Calculated properties

Within r²SCAN+rVV10, Y$_{3}$GaSe$_{2}$(010) (#71) (film thickness 5.7 Å) (remark: doubtful: it includes the strain energy of another functional's geometry) is found to have an E$_{surf}$ of 0.88 J/m^2.
The (110) surface of RbK₂H₂F (I4/mmm) (5.6-Å-thick slab) was studied in PET-MAD-S 1.6+D3(BJ) (machine-learned potential), where its E$_{surf}$ equals 0.24 J/m^2.
Within HSE06, PtB(10-10) (#164) (film thickness 10.6 Å) (remark: doubtful: it includes the strain energy of another functional's geometry) is found to have an E$_{surf}$ of 1.73 J/m^2.
Within r²SCAN+rVV10, CoGeO$_{3}$(001) (#15) (film thickness 7.4 Å) (remark: doubtful: it includes the strain energy of another functional's geometry) is found to have an E$_{surf}$ of 1.58 J/m^2.
Within HSE06, RbO$_{2}$(010) (#15) (film thickness 9.0 Å) (remark: doubtful: it includes the strain energy of another functional's geometry) is found to have an E$_{surf}$ of 0.17 J/m^2.
The (100) surface of Pd8AgZn2 (C2/m) (13.1 Å film) was studied in r²SCAN, where its E$_{surf}$ equals 1.69 J/m^2.
Within r²SCAN, the (001) surface of Pt2Pd2Sn (C2/m) (13.3 Å film) is found to have an E$_{surf}$ of 1.86 J/m^2.
Within CHGNet 0.3.0 (machine-learned potential), Ti$_{2}$Fe(100) (#139) (film thickness 8.9 Å) is found to have an E$_{surf}$ of 1.75 J/m^2.
Within HSE12s, the (001) surface of BaIrO5 (P-1) (13.2 Å film) (remark: doubtful: it includes the strain energy of another functional's geometry) is found to have an E$_{surf}$ of 0.31 J/m^2.
Within r²SCAN, LaLuO$_{3}$(11-20) (#156) (film thickness 5.6 Å) is found to have an E$_{surf}$ of 1.32 J/m^2.
TaFeB(10-10) (#189) (film thickness 20.5 Å) was studied in r²SCAN (remark: doubtful: it includes the strain energy of another functional's geometry), where its E$_{surf}$ equals 3.88 J/m^2.
KGeF$_{3}$(010) (#11) (film thickness 11.2 Å) was studied in PBEsol, where its E$_{surf}$ equals 0.18 J/m^2.
NiBi$_{2}$(110) (#205) (film thickness 6.9 Å) was studied in vdW-DF3-opt1 (remark: doubtful: it includes the strain energy of another functional's geometry), where its E$_{surf}$ equals 0.65 J/m^2.
Within PET-OMAD-S+D3(BJ) (machine-learned potential), In$_{3}$GaN$_{2}$As$_{2}$(010) (#8) (film thickness 5.7 Å) is found to have an E$_{surf}$ of 1.05 J/m^2.
Within PET-OMAD-S (machine-learned potential), the (100) surface of Mg2InBi (Pmmn) (10.6 Å film) (remark: doubtful: the cells may differ in a second way, such as a distortion that only some of them made, so their differences needn't come from the stated change) is found to have an E$_{surf}$ of 0.36 J/m^2.
CuAsSe$_{2}$(100) (#33) (film thickness 3.8 Å) was studied in r²SCAN, where its E$_{surf}$ equals 0.12 J/m^2.